{"compound": "TaTiCo6", "space_group": "P4/mmm, no. 123", "method": "r2SCAN+rVV10", "volume [Å³ per atom]": 11.3}